Simulation summary

With LAK on r²SCAN geometries, we obtain for GaN (P63mc) with Zr on 6.25% of the Ga sites (2.7×10²¹ cm⁻³) (periodic array of neutral dopants, at the undoped r2SCAN lattice, no spin-orbit coupling) (remark: not checked against measurements; dopant states pin the Fermi level, so the carrier count is an estimate) a shift of the valence band edge on doping (aligned at the host's cores) of -0.123 eV, a spectral weight kept by the valence band edge of 84 %, a share of the valence band edge on Zr of 0.3 %, a spin splitting of the valence band edge (minority minus majority) of 0.002 eV, a shift of the conduction band edge on doping (aligned at the host's cores) of -0.017 eV and a spectral weight kept by the conduction band edge of 95 %.